Calculated properties

We ran LDA on the (1 1 1) vacancy-ordered double perovskite Rb2TeCl6 surface (film 6.1 angstroms in thickness) (remark: doubtful: it includes the strain energy of another functional's geometry) and found that its specific surface energy is 0.14 J/m2.
We ran LDA on the (1 1 0) L10 CuNi surface (film 10.5 angstroms in thickness) (remark: doubtful) and found that its density of states within about 0.2 eV of the Fermi energy is 1.344 states/eV per atom.